Computed values

Zr-doped InAs (F-43m, 5.6×10²⁰ cm⁻³, 3.12% of In sites substituted), periodic array of neutral dopants, at the undoped r2SCAN+rVV10 lattice, site symmetry 222, no spin-orbit coupling | LAK on r2SCAN geometries (remark: the same calculation in HSE06 missed its lab check; another form is close in energy, and other methods may prefer it; dopant states pin the Fermi level, so the carrier count is an estimate) | theoretical doping-induced change in the separation of the host-like conduction and valence band edges 0.173 eV
amorphous InGaZnO4 of low density (4.75 g/cm³), O atom (neighbours In at 2.05 Å (which has 3 O), In at 2.06 Å (5 O), In at 2.09 Å (4 O); 4.13 Å from the defect) at an O vacancy (charge +1; the missing O was bonded to 2 In and 1 Zn; nearest metals In at 2.1 Å, Zn at 2.4 Å, Zn at 2.8 Å, Zn at 3.7 Å and Ga at 4.0 Å) | DFT (r2SCAN) (remark: not checked against measurements; a learned potential made the glass; this form is never the stable one in HSE06) | oxygen-17 isotropic hyperfine coupling (HFC) -51.6 MHz | ¹⁷O hyperfine tensor eigenvalue closest to zero -39.6 MHz | oxygen-17 principal hyperfine parameter A of intermediate magnitude -40.1 MHz | largest-magnitude principal value of the ¹⁷O hyperfine tensor -75.1 MHz
amorphous Ga-Zn mixed oxide with a molar Ga-to-Zn ratio of 1:1, Zn atom (bonded to 4 O; 3.80 Å from the defect) at interstitial H (charge +1; as a hydroxyl; nearest metals Ga at 2.4 Å, Ga at 2.5 Å, Ga at 2.6 Å, Zn at 2.9 Å and Zn at 3.1 Å) | LAK on r2SCAN geometries (remark: such values missed their lab check; a learned potential made the glass; includes a lasting rearrangement of the glass; the sign means little, as η is near 1) | C_Q (e²qQ/h) of ⁶⁷Zn -12.9 MHz
Ni3Si [Pm-3m], interstitial Cl, most stable site, Cl taken from HCl with release of H2 | r2SCAN+rVV10 on rescaled r2SCAN geometries (remark: not checked against measurements; the small cell strains the interstitial, raising its energy) | solution energy without ZPE correction 7.50 eV | dissolution energy with r2SCAN zero-point correction 7.52 eV
P42/nmc-phase ZrO$_{2}$ with 12.5% Y and 6.25% Ge cation substitution, compensated by vacancies on 3.12% of the O sites, stress-free, one quasi-random Zr26Y4Ge2O62 cell | HSE06 on r2SCAN+rVV10 geometries (remark: not checked against measurements) | theoretical energy band gap (counting any defect levels) 5.58 eV
amorphous In-Zn mixed oxide with a molar In-to-Zn ratio of 1:3, O atom (bonded to 4 Zn; 3.40 Å from the defect) at an O vacancy (charge +2; the missing O was bonded to 4 Zn; nearest metals Zn at 1.9 Å, Zn at 2.1 Å, Zn at 2.4 Å, Zn at 2.9 Å and Zn at 2.9 Å) | DFT (r2SCAN) (remark: not checked against measurements; a learned potential made the glass; without the cell's charged background, about 0.2 eV higher per unit of positive charge; with the core hole its sign may differ) | initial-state O 1s core-level binding energy shift relative to the O average in the defect-free film 0.33 eV | defect-induced initial-state shift in the O 1s binding energy of the same atom 0.11 eV
hydroxylated α-Al$_{2}$O$_{3}$(0001) (15.3 bridging OH/nm²), ordered monolayer of the aminosilane C10H12F5NSi (O-H* + R-SiMe2(NMe2) → O-SiMe2R* + HNMe2, R = pentafluorophenyl), 2.04 molecules per nm², 2 per cell | rev-vdW-DF2 (remark: this kind of calculation missed its lab check; such changes were mostly too negative) | work function shift ΔΦ on coating (vacuum-level step, excluding band bending) 0.97 eV
F/Ge(100) at a coverage of 12.5 nm⁻² (substrate initially bare with p(2×2) buckled dimers), recoil ejection of GeF from the surface, kick along the outward normal to the group GeF as a whole, which has 2 Ge-Ge and 2 Ge-F bonds to the surface and whose Ge lies 1.73 Å below the highest atom, 1.28 nm² cell at 0 K, one trajectory after a recoil of 5.754 eV | r2SCAN molecular dynamics | GeF displacement along the outward normal at t = 147.75 fs 3.51 Å | GeF displacement along the outward normal at t = 177.17 fs 4.03 Å
amorphous Ga-Zn mixed oxide with a molar Ga-to-Zn ratio of 2:1, Ga atom (bonded to 4 O; 2.58 Å from the defect) at interstitial H (charge +1; as a hydroxyl; nearest metals Zn at 2.4 Å, Ga at 2.4 Å, Ga at 2.6 Å, Zn at 2.6 Å and Ga at 2.8 Å) | HSE06 on r2SCAN geometries (remark: such values missed their lab check; a learned potential made the glass; includes a lasting rearrangement of the glass) | NQCC C_Q for Ga-71 20.5 MHz
O vacancy near the interface of HfO2/SiO2 on Si(001) (model 2), 0.3 Å into the amorphous HfO2 from interface 3, the second interface of SiO2 with HfO2, at a site bonded to 3 Hf | hybrid DFT (HSE06) (remark: one site in one model; one charge is only metastable; the glass itself may hold the carrier; the defect moves or rebonds away from this site; not converged with the cell's size; a lower structure may be missing; this method missed its lab check) | +2/0 CTL with respect to the VBM of Si 1.90 eV | depth of the (+2/0) transition level below the Si conduction band edge -0.77 eV | thermodynamic transition level ε(+2/0) relative to the valence band maximum of amorphous HfO$_{2}$ 4.67 eV | E$_{CBM}$(a-HfO$_{2}$) − ε(+2/0) 0.89 eV | thermodynamic transition level ε(+2/0) relative to the valence band maximum of amorphous SiO$_{2}$ 5.48 eV | E$_{CBM}$(a-SiO$_{2}$) − ε(+2/0) 1.99 eV
gas-phase exchange SiH(N(CH$_{3}$)$_{2}$)3 + SiH$_{2}$Cl$_{2}$ = SiHCl(N(CH$_{3}$)$_{2}$)2 + SiH$_{2}$ClN(CH$_{3}$)$_{2}$ | transition-state theory with Eckart tunneling on r2SCAN-D4//ωB97X-D3(BJ) (remark: not checked against measurements; part of the path wasn't followed, so the barrier may be higher) | log10 of the high-pressure-limit rate constant (cm³ molecule⁻¹ s⁻¹) at 100 °C -22.7 | log10 of the high-pressure-limit rate constant (cm³ molecule⁻¹ s⁻¹) at 200 °C -21.3 | log10 of the high-pressure-limit rate constant (cm³ molecule⁻¹ s⁻¹) at 300 °C -20.4 | log10 of the high-pressure-limit rate constant (cm³ molecule⁻¹ s⁻¹) at 400 °C -19.7
heavily silicon-doped GaSb (F-43m, 1.1×10²¹ dopant atoms/cm³ on 6.25% of the gallium sites), periodic array of neutral dopants, at the undoped r2SCAN+rVV10 lattice, no spin-orbit coupling | DFT (r2SCAN) (remark: the same calculation in HSE06 missed its lab check) | shift of the absorption onset to higher energy on filling the rigid bands of the undoped host with as many electrons 0.712 eV | optical mass m$_{opt}$ of the unperturbed host bands filled to the same electron concentration 0.204 mₑ | unscreened plasma energy of the undoped host in the rigid-band approximation at the same electron concentration 2.72 eV